gamma-NiB4O7 was studied in r2SCAN+U, where its E(VB) − E(VB−1) in the spin channel of the valence-band maximum equals 0.00 eV.